SiO2(101) (α-cristobalite, 4.9 single silanols/nm²), band of the Si-O stretch of O bonded to Hf and Si (mixed with the Hf-O stretch of O bonded to Hf and Si; one mode per cell) at the reacting site before the step O-HfCl3* + iPrOH → O-HfCl2(OiPr)* + HCl (earlier: HfCl4 binds at O-H and loses Cl as HCl), 1.6 nm² supercell by rev-vdW-DF2 (remark: not checked against measurements) → out-of-plane IR intensity per cell 350 km/mol